How well do first-principles methods describe rhombohedral Hg?

C11
- calculated, DFT (PBEsol): 58.56 GPa
- calculated, HSE03: 29.6 GPa
- calculated, HSE06 hybrid DFT: 30.08 GPa
- measured: 36 GPa (rhombohedral, single crystal, 83 K)